formula; space group; system; method; remark; result
wurtzite AlN; P6₃mc; Y–Y defect pair (Y_Al–Y_Al), charge -1, spin 1/2, about Cs symmetry, nucleus: Al with 4 N at 1.79 to 1.92 Å, 3.28 Å from the atom with the most spin; r2SCAN on HSE06 geometries; the sign means little, as η is near 1; ²⁷Al CQ 4.53 MHz
theta-Al₂O₃; -; F–F defect pair (F_O–F_O), charge +1, spin 1/2, on the O site with 3 Al at a mean 1.83 Å and the O site with 3 Al at a mean 1.79 Å, about C1 symmetry, nucleus: Al with 2 O at 1.76 to 1.77 Å and 2 F at 1.85 to 1.90 Å, with the most spin; r2SCAN on HSE06 geometries; this charge is never the stable one; "²⁷Al CQ 17.7 MHz; atomic spin population (Voronoi partitioning) 0.327 electrons"